DFT results

Ge₆SiSn₅ (P3m1) was studied in HSE06, where its computed band gap equals 0.00 eV.

Within WC, Cs₂F₆NNa (Fm3̄m) (at 3 GPa) is found to have a computed band gap of 2.93 eV.

Within HSE06, tetragonal AgGaS₂ is found to have a computed band gap of 2.28 eV. As measured, it has a band gap of 2.75 eV (chalcopyrite).

Within r2SCAN, Hf₄ScTl₅ (P4/mmm) (on the lattice of ScTi4Tl5) is found to have a computed band gap of 0.00 eV.

Ga₆SeTe₈ (P3m1) (on the lattice of Sb6SeTe8) was studied in HSE06, where its computed band gap equals 0.00 eV.

Within HISS, CHf₄N₂ (P1) (P1 order with 75% unlike pairs) is found to have a computed band gap of 0.00 eV.

Fe₄Ni₅ (I4/mmm) was studied in HSE06 (remark: doubtful: it relaxed to a cell whose proportions differ from the given one's by over 8%), where its computed band gap equals 0.00 eV.

Within LDA, CeBiTe (P4/nmm) is found to have a computed band gap of 0.00 eV.

Within HSE06+D3(BJ), LuS₄Ta (P2/m) (on the lattice of ScTaS4) is found to have a computed band gap of 0.38 eV.

Within HSE06, Ca₂In (Cmcm) (at 4.5 GPa) is found to have a computed band gap of 0.00 eV.

Within vdW-DF, In₂NZn (Cmcm) is found to have a computed band gap of 0.00 eV.

Within HSE06, Ba₃Ga₂O₆ (I4/mmm) is found to have a computed band gap of 2.40 eV.

Hg₂Pb₂STe₃ (C2/m) was studied in HSE06, where its computed band gap equals 0.00 eV.

Within SG4, Ba₃SSi (Imma) is found to have a computed band gap of 0.36 eV.

Within BEEF-vdW, Ga₇P₆Sb (Cm) (on the lattice of In7P6Sb) is found to have a computed band gap of 0.00 eV.

Within PBEsol, Sb (Cmmm) is found to have a computed band gap of 0.00 eV. Measurements on Sb (amorphous) find a band gap of 0.1 eV.